Computed values

r²SCAN with spin–orbit coupling predicts that orthorhombic BiAuNa2 (Cmcm) (remark: The undoped crystal's own electrons and holes change the coefficient by 10 μV/K or more up to 10¹⁸ per cm³ at 300 K, up to 10¹⁹ at 600 K and up to 10²⁰ at 900 K, and the second set's often at heavier doping and lower temperature too. Those values hang on the gap, and on giving electrons and holes the same relaxation time. r2SCAN usually makes a gap too narrow. HSE06 gives these bands a gap of 0.39 eV) has an undoped a-axis Seebeck coefficient at 300 K of -160 μV/K, an undoped a-axis Seebeck coefficient at 600 K of -153 μV/K, an undoped a-axis Seebeck coefficient at 900 K of -146 μV/K, a Seebeck coefficient Sb of the undoped material at 300 K of -217 μV/K, a Seebeck coefficient Sb of the undoped material at 600 K of -96 μV/K and a Seebeck coefficient Sb of the undoped material at 900 K of -5 μV/K.